Sn₂Ti₂ZrHfS₁₂ (P1, no. 1) by LDA (remark: doubtful: it includes the strain energy of another functional's geometry) -> ΔH_mix relative to HfTiSnS₆ (Cm) and ZrTiSnS₆ (Cm) 0.146 meV/atom
Nb₂ZrSi₂C₅ (P3m1, no. 156) by rVV10 -> DOS within ~0.4 eV of EF 0.299 states/eV per atom
Co₃Cr, (0001)-cut slab, about 8 Å thick, with Ir for the outermost Co by r2SCAN (remark: doubtful: the cells may be in different spin or electronic states, so their differences needn't come from the stated change) -> work function φ 5.4 eV
Pb2CdS3 (Imm2) by r2SCAN -> a-axis length 4.185 angstrom, lattice parameter b 17.16 angstrom, c-axis length 4.261 angstrom
Pd₄Sr₃BaTe₄ (C2, no. 5) by PBEsol -> atomic volume 27 Å3/atom
Ga₂Zn₃AlCu₁₀ (Amm2, no. 38) by PBEsol -> E_f -0.1 eV/atom
WO₃ (P4̄2₁m, no. 113), zinc-on-tungsten substitution, 1 in 8 by SCAN+rVV10 -> total magnetic moment per cell 4 μB, largest local spin magnetic moment μ_spin 1.073 μB
VHf₂Ba₃O₉ (P3̄m1, no. 164), neutral oxygen vacancy (next to 2 Hf), 30-atom cell, from the pure elements by LDA (remark: doubtful: it includes the strain energy of another functional's geometry) -> energy of formation 6.7 eV
Bi₄Sb₂Se₄Te₅ (Cm, no. 8), two-dimensional structure, 1 layer by rVV10 (remark: doubtful) -> E_vac − E_CBM 4.8 eV
BeHg3S4 (I-42m) by r2SCAN -> E_f -0.5 eV/atom
TaNbTe8 (P422) by PBEsol (remark: doubtful: the cell and its end members may not have kept one structure) -> ΔH_mix relative to TaTe₄ (P4/mcc) and NbTe₄ (P4/mcc) -0.860 meV/atom
GeBi2Te4 (R-3m), Y substituting for Bi, 25% Y by LDA -> calculated widest DOS gap near the Fermi level EF 0.702 eV, calculated HOMO-LUMO energy gap ΔEHL 0.702 eV [measured: undoped GeBi2Te4 (R-3m): band gap 0.2 eV (0 K)]
CoTeI (Pmmn, no. 59), neutral iodine-on-tellurium antisite, 24-atom cell, from the pure elements by MACE-MPA-0 (machine-learned potential) (remark: doubtful: it includes the strain energy of another functional's geometry) -> energy of formation 0.7 eV
AlPdZr₂(1 1 0) slab (P4/mmm, no. 123), 6.4 Å film by r²SCAN+D3(BJ) -> calculated E_gap 0.0 eV
FeV₂ (P3̄m1, no. 164) by PBEsol -> atomic volume 12 Å3/atom
RhTi₂(0 0 1) slab (Cmcm, no. 63), 8.7 Å film by r2SCAN -> surface energy σ 2.1 J/m²
Pd₂Ta (Fmmm, no. 69) by r²SCAN+SOC -> DOS within ~0.4 eV of EF 0.476 states/eV per atom
ZnCdMg₆O₈ (Cmmm, no. 65), neutral hydrogen interstitial defect, 32-atom cell by PBEsol -> calculated widest DOS gap near the Fermi level EF 1.292 eV, calculated HOMO-LUMO energy gap ΔEHL 0.000 eV
Al₂Ta₂Ti₃C₃ (R3m, no. 160) by vdW-DF2 -> DOS within ~0.4 eV of EF 0.358 states/eV per atom
CoTe (P4/nmm, no. 129), two-dimensional structure, 1 layer by LDA -> DOS within ~0.2 eV of EF 1.213 states/eV per atom
Ni₉Pd₃CoMn₂ (Cm, no. 8) by PET-OMat-S (machine-learned potential) -> GH 72.57 GPa, isotropic Young's modulus in the Voigt–Reuss–Hill (VRH) scheme 190.8 GPa, maximum zone-centre vibrational frequency of the computational cell 279.8 cm⁻¹, ΔH_mix relative to CoPdNi₃ (R3m) and MnPdNi₃ (R3m) -15.60 meV/atom, ν (Hill average) 0.315, polycrystalline P-wave velocity 5.387 km s⁻¹
CuNb₆AsP (P6̄, no. 174) by PBEsol -> atomic volume 16 Å3/atom
Mg₂SiO₄ (Cmc2₁, no. 36), hydrogen-on-oxygen substitution (site 1 of 4), 1 in 24 by PBEsol -> substitution energy E_sub 6.9 eV
Zr₂HfS₆ (R3̄, no. 148), niobium-on-hafnium substitution, 1 in 4 by optPBE-vdW (remark: doubtful: it includes the strain energy of another functional's geometry) -> substitution energy E_sub 2.2 eV
MoW₂NbS₈ (Pmm2, no. 25), bismuth-on-tungsten substitution (site 2 of 2), 1 in 4 by LDA -> DOS within ~0.4 eV of EF 0.423 states/eV per atom
Bi₈Pd₃Pt (R3̄, no. 148) by r2SCAN -> atomic volume 26 Å3/atom
PtCaAs (P6̄m2, no. 187) by PBEsol -> DOS within ~0.2 eV of EF 0.439 states/eV per atom, mean carrier speed at the Fermi energy 6.291 10⁵ m/s
CrNiP (Pnma), (001) surface, 6.7 Å film by optPBE-vdW (remark: not the ground state) -> work function φ 4.6 eV
Zr6AuAg (I4/mmm), (100) surface, 11.2 Å film by EAM (force field) -> surface energy σ 1.3 J/m²
Zn₂HgMg₂Se₅ (I4̄m2, no. 119), phosphorus-on-selenium substitution (next to 4 Mg), 1 in 25 by PBE0 (remark: doubtful: the k-mesh, or the interpolation on it, may be too coarse) -> calculated widest DOS gap near the Fermi level EF 1.688 eV
CuNiSr₂P₂ (P6̄m2, no. 187), neutral phosphorus self-interstitial, 24-atom cell, from the pure elements by HSE06 (remark: doubtful: it includes the strain energy of another functional's geometry) -> energy of formation 0.2 eV
InAuLu(101̄0) slab (P6̄2m, no. 189), 6.7 Å film by HSE06 (remark: doubtful: it includes the strain energy of another functional's geometry) -> surface energy σ 1.4 J/m²